When InAuCu$_2$ in P4/mmm is calculated with HISS (remark: without LO-TO splitting), the top zone-centre optical mode is 183 cm-1.

When InGaAl3Sb5 in Imm2 is calculated with DFT-r2SCAN (remark: without LO-TO splitting), the top zone-centre optical mode is 332 cm-1.

When Zn$_3$Pd$_2$Sc in P4mm is calculated with DFT-r2SCAN (remark: without LO-TO splitting), the top zone-centre optical mode is 235 cm-1.

We ran DFT-PBEsol on MgCu2HfTe4 in I-42m (-3% biaxial strain in the (001) plane, other dimensions held) (remark: without LO-TO splitting) and found that its top zone-centre optical mode is 278 cm-1.

When TlCs$_2$Cl$_3$ in Immm (+0.75% equibiaxial strain in (001)) is calculated with PET-OMAD-S+D3(BJ) (machine-learned potential) (remark: without LO-TO splitting), the top zone-centre optical mode is 136 cm-1.

When ordered In$_{0.2}$Al$_{0.8}$P$_{0.8}$Sb$_{0.2}$ in R3m (ε_[11-20] = +1.5%, uniaxial) is calculated with DFT-PBEsol (remark: without LO-TO splitting), the top zone-centre optical mode is 452 cm-1.

We ran DFT (LDA) on GaHg$_2$AgSe$_4$ in I-42m (remark: without LO-TO splitting) and found that its top zone-centre optical mode is 244 cm-1.

When TlKS in P3m1 is calculated with DFT (LDA) (remark: without LO-TO splitting), the top zone-centre optical mode is 228 cm-1.

We ran DFT-PBEsol on ordered Sc$_{0.5}$In$_{0.25}$Al$_{0.25}$N in C2/m (ε_[100] = -0.8%, uniaxial) (remark: without LO-TO splitting) and found that its top zone-centre optical mode is 652 cm-1.

When Bi2S2Te in C2/m is calculated with rev-vdW-DF2 (remark: without LO-TO splitting), the top zone-centre optical mode is 232 cm-1.

We ran DFT-r2SCAN on Al$_3$NP$_2$ in P3m1 (remark: without LO-TO splitting) and found that its top zone-centre optical mode is 692 cm-1.

When Cs2 F5 Zn1 in P4/mmm, No. 123 (+1% biaxial strain in the (001) plane) is calculated with DFT-r2SCAN (remark: without LO-TO splitting), the top zone-centre optical mode is 466 cm-1.